First-principles data

Crystal; Symmetry; System; Method; Result; measured
cubic Ni4 Ta1 Ti1; F-43m; -; MACE-MPA-0 (machine-learned potential); lowest zone-centre optic mode frequency (negative when imaginary) 56.88 1/cm; -
Lu3NTe3; P-62m; -; PET-OMat-S (machine-learned potential); lowest zone-centre optic mode frequency (negative when imaginary) 35.33 1/cm; -
tetragonal Al2 N1 P1; P-4m2; -; LDA; lowest zone-centre optic mode frequency (negative when imaginary) 213.3 1/cm; -
wurtzite CdSe; P63mc; +1.5% uniaxial strain along [11-20]; LDA; lowest zone-centre optic mode frequency (negative when imaginary) 29.89 1/cm; -
CaTiO3; R-3; -; r²SCAN; "lowest zone-centre optic mode frequency (negative when imaginary) 190.1 1/cm; average electronic part of the relative permittivity 4.358; long-wavelength index of refraction (isotropic average) 2.087; birefringence (ne − no) -0.225"; "CaTiO3 (Pnma): electronic permittivity = 6 (from n squared); CaTiO3 (perovskite, Pnma): refractive index = 2.34 (natural mineral); CaTiO3 (perovskite, orthorhombic, Pnma): size of the birefringence = 0.002 (single crystal, at 589 nm)"
tetragonal Nb1 Si3 Ta1 Ti1; I4mm; -; SevenNet-l3i5 (machine-learned potential); lowest zone-centre optic mode frequency (negative when imaginary) 46.30 1/cm; -
trigonal Se; -; under biaxial strain of +3% in the (0001) plane, other dimensions fixed; MACE-MPA-0+D3(BJ) (machine-learned potential); lowest zone-centre optic mode frequency (negative when imaginary) 72.70 1/cm; -
trigonal C6 Si5 Sn1; P3m1; -; PET-OMat-S (machine-learned potential); lowest zone-centre optic mode frequency (negative when imaginary) 95.73 1/cm; -
tetragonal Ge2 Ru2 Th1; I4/mmm; uniaxially strained by +1.6% along [110]; GGA-PBEsol; lowest zone-centre optic mode frequency (negative when imaginary) 88.99 1/cm; -
tetragonal Cd2 S2 Se1 Zn1; I-4m2; (001)-plane biaxial strain: -0.5%; LDA; lowest zone-centre optic mode frequency (negative when imaginary) 37.72 1/cm; -
beta-Ge3N4; P63/m; -; PET-MAD-S 1.6 (machine-learned potential); lowest zone-centre optic mode frequency (negative when imaginary) 105.9 1/cm; -
tetragonal ordered Hf0.5Ti0.5O2; P-4m2; constrained to the HfZrO4 lattice; SevenNet-l3i5 (machine-learned potential); lowest zone-centre optic mode frequency (negative when imaginary) -159.9 1/cm; -
rhombohedral Cd7 S4 Se3; R3m; -; Stillinger-Weber (force field); lowest zone-centre optic mode frequency (negative when imaginary) 33.91 1/cm; -
monoclinic ordered PtGe0.25Si0.75; Pm; -; MACE-MPA-0 (machine-learned potential); lowest zone-centre optic mode frequency (negative when imaginary) 21.62 1/cm; -
Al3Zn; Pm-3m; -; AM05; lowest zone-centre optic mode frequency (negative when imaginary) 154.9 1/cm; -
rhombohedral Mn4 S1 Se1 Te2; R3m; -; MACE-MPA-0 (machine-learned potential); lowest zone-centre optic mode frequency (negative when imaginary) 31.35 1/cm; -
monoclinic Al1 Ga4 In3 Sb8; Pm; -; PET-OMat-S (machine-learned potential); lowest zone-centre optic mode frequency (negative when imaginary) 29.30 1/cm; -
WMoSe4; P-6m2; -; GFN1-xTB (tight binding); lowest zone-centre optic mode frequency (negative when imaginary) 20.22 1/cm; -
rhombohedral Bi2 Ge1 Te4; R-3m; -; GFN1-xTB (tight binding); lowest zone-centre optic mode frequency (negative when imaginary) -149.9 1/cm; -
zinc-blende AlP; F-43m; +1.2% uniaxial strain along [110]; GFN1-xTB (tight binding); lowest zone-centre optic mode frequency (negative when imaginary) 361.1 1/cm; -
tetragonal ordered GaP0.5As0.5; P-4m2; constrained to the In2PAs lattice; GFN1-xTB (tight binding); lowest zone-centre optic mode frequency (negative when imaginary) 81.93 1/cm; -
tetragonal O3 Pb1 Ti1; P4mm; (100)-plane biaxial strain: +3.6%; LDA; "lowest zone-centre optic mode frequency (negative when imaginary) -51.36 1/cm; average electronic part of the relative permittivity 7.146; long-wavelength index of refraction (isotropic average) 2.673"; "unstrained O3 Pb1 Ti1 (P4mm): electronic permittivity = 7 (300 K); unstrained O3 Pb1 Ti1 (tetragonal, P4mm): refractive index = 2.75 (at 589 nm)"
cuprite (Cu2O); -; uniaxially strained by -3% along [111]; GGA-PBE; lowest zone-centre optic mode frequency (negative when imaginary) 68.38 1/cm; -
orthorhombic B3 N1 P2; Imm2; (100)-plane biaxial strain: +3%; GGA-PBEsol; lowest zone-centre optic mode frequency (negative when imaginary) 291.6 1/cm; -
rock-salt LaAs; -; uniaxially strained by -0.5% along [111]; GGA-PBEsol; lowest zone-centre optic mode frequency (negative when imaginary) 129.1 1/cm; -
trigonal ordered ZnS0.5Se0.5; P3m1; uniaxially strained by +1% along [11-20]; GGA-PBE; lowest zone-centre optic mode frequency (negative when imaginary) 60.38 1/cm; -
hexagonal close-packed Ti; -; (0001)-plane biaxial strain: -1.6%; GGA-PBE; lowest zone-centre optic mode frequency (negative when imaginary) 127.7 1/cm; -
cubic Bi1 Pd2 Zn1; Fm-3m; -; GGA-PBE; lowest zone-centre optic mode frequency (negative when imaginary) 73.86 1/cm; -
Cd4SbB3O10; Cm; -; MACE-MPA-0 (machine-learned potential); lowest zone-centre optic mode frequency (negative when imaginary) 53.26 1/cm; -
wurtzite InSb; P63mc; (11-20)-plane biaxial strain: +1%; revPBE+D3(BJ); lowest zone-centre optic mode frequency (negative when imaginary) 23.03 1/cm; -
orthorhombic Au1 La1; Cmcm; pressure: 1 GPa; SevenNet-l3i5 (machine-learned potential); lowest zone-centre optic mode frequency (negative when imaginary) 41.90 1/cm; -
orthorhombic B4 Fe2 W1; Immm; -; PET-OMat-S (machine-learned potential); lowest zone-centre optic mode frequency (negative when imaginary) 146.6 1/cm; -